DFT results

Crystal  Symmetry  Functional  Shear modulus [GPa]  Young's modulus (Y) [GPa]  Poisson's ratio ν  Density ρ [g cm⁻³]  Bulk modulus of elasticity [GPa]  Elastic anisotropy index Aᵁ
NiGeTe  #31  r2SCAN  51.2  131  0.27  7.50  96.2  1.1